Within r2SCAN+rVV10, a substitutional Au impurity at the Ni site (Au_Ni) (site 3 of 3) in rhombohedral PtNi3O6 [R3] (1 in 12) is found to have a net spin magnetisation per cell of 1 Bohr magnetons and a max. atomic spin moment m_s of 1.653 Bohr magnetons.
Within TM, a substitutional Si impurity at the Ge site (Si_Ge) in trigonal Zr3PdAl3Ge2 [P31m] (1 in 6) is found to have a mean density of states in a window of roughly ±0.4 eV centred on E_F of 0.637 states/eV per atom.
Within DFT-PBEsol, a substitutional In impurity at the Al site (In_Al) (site 3 of 3) in orthorhombic RuAl6 [Cmcm] (1 in 24) is found to have a mean density of states in a window of roughly ±0.4 eV centred on E_F of 0.282 states/eV per atom.
tetragonal NbPt8 [I4/mmm] was studied in DFT-HSE06 (remark: doubtful: it includes the strain energy of another functional's geometry), where its formation energy equals -0.5 eV/atom.